We ran r²SCAN+U on manganese titanium oxide (Mn2TiO4) in Imma, No. 74 and found that its magnetic moment per atom is 0.00 Bohr magnetons per atom. Measurements on Mn2TiO4 (spinel, Fd-3m) find a saturation moment per atom of 0.0643 μB.